Calculated properties

Task: estimate the r²SCAN+rVV10 result for EtOH adsorbed on bare GaN(10-10) (undissociated, 1.01 molecules/nm²) (remark: at best metastable, as a reacted form is lower in r2SCAN+rVV10).
Answer: shortest bond length between an O atom of the adsorbate and an Ga atom of the surface 1.98 Å, shortest O-H···N hydrogen bond length, from adsorbate H to acceptor N 1.45 Å, largest Δd(O-H) on adsorption 0.154 Å and largest Δd(C-O) on adsorption 0.017 Å

Q: What does r²SCAN+rVV10 give for atomic O adsorbed on bare GaAs(110) (coverage 0.74 per nm²) (remark: a bond of the surface opens)?
A: The shortest bond length between an O atom of the adsorbate and an Ga atom of the surface is 1.80 Å and the shortest bond length between an O atom of the adsorbate and an As atom of the surface is 1.80 Å.

Task: estimate the r²SCAN+rVV10 result for acetic acid adsorbed on amorphous InGaZnO4 with 6.9 OH per nm² (undissociated, 0.86 molecules/nm²) (remark: one small patch, and a learned potential made the glass; the surface is metastable, as it has a lower form).
Answer: shortest bond length between an O atom of the adsorbate and an Ga atom of the surface 2.17 Å, r_min(H···O), hydrogen bond O–H···O with adsorbate as H donor 1.38 Å, largest Δd(O-H) on adsorption 0.110 Å, largest Δd(C-O) on adsorption -0.060 Å and largest Δd(C-H) on adsorption 0.008 Å

Task: estimate the r²SCAN+rVV10 result for iPrOH adsorbed on bare β-Ga2O3(010) (undissociated, 0.73 molecules/nm²) (remark: the surface is metastable, as it has a lower form).
Answer: shortest bond length between an O atom of the adsorbate and an Ga atom of the surface 1.94 Å, r_min(H···O), hydrogen bond O–H···O with adsorbate as H donor 1.50 Å, largest Δd(O-H) on adsorption 0.083 Å and largest Δd(C-O) on adsorption 0.034 Å